Computed values

the RPA on formation and cohesion (on PBEsol's orbitals) gives Ni2ZrAl [#225] (remark: from hcp Zr) a random-phase-approximation (RPA) formation energy of -0.59 eV atom⁻¹.
r2SCAN predicts that NaAcF4 [P3] has an average volume per atom of 14.9 Å³ per atom.
r2SCAN gives Lu2O3 [#167] a magnetic moment per atom of 0.00 μB per atom.
r2SCAN gives Cd2AuGaO4 [#164] a theoretical density of 8.23 g/cm^3, a crystal binding energy relative to isolated atoms of 3.57 eV atom⁻¹ and a density of states at the Fermi energy of 0.161 per eV per atom.